GaAlSb2 (P-4m2) was studied in r2SCAN+rVV10, where its energy of formation equals -0.2 eV/atom. Within r2SCAN+rVV10, BaScSb (I4/mmm) is found to have an energy of formation of -1.0 eV/atom. AcCoO3 (Pm-3m) was studied in r2SCAN+U, where its energy of formation equals -2.5 eV/atom. Within r2SCAN+rVV10, NaCoS2 (P-3m1) is found to have an energy of formation of -0.9 eV/atom. Within HSE06+D3, TlScSe2 (R-3m) is found to have an energy of formation of -1.4 eV/atom. Within r2SCAN+rVV10, PbCdO3 (R3c) is found to have an energy of formation of -1.2 eV/atom. NbRhP (Pnma) was studied in r²SCAN, where its energy of formation equals -1.0 eV/atom. Within r2SCAN+rVV10, AgGaTeS (I212121) is found to have an energy of formation of -0.4 eV/atom.